## CoSeBr [C2/m]
vdW-DF-cx+U results
theoretical E_g (direct): 1.050 eV

## AgF6V [C2/m]
HSEsol+SOC results
theoretical E_g (direct): 2.067 eV

## Ba2MgO3 [C2/c], (001) surface, 18.7 Å film
HISS results
theoretical E_g (direct): 4.441 eV

## (0 1 0) CdSeTeZn surface [Cc], 17.2 Å film
MS-PBEl results
theoretical E_g (direct): 1.464 eV